caesium nitrate (CsNO$_3$) (R32) | r2SCAN meta-GGA (remark: doubtful) | hole mass (harmonic mean over directions): 5.357 m_e
CoRu3Sn8 (P422) | r2SCAN meta-GGA | density of states within about 0.4 eV of the Fermi level: 0.617 states/eV per atom